We ran r2SCAN meta-GGA on the Rh16Pt7Cu (11-2) surface (Cm) and found that its surface energy is 2.43 J/m².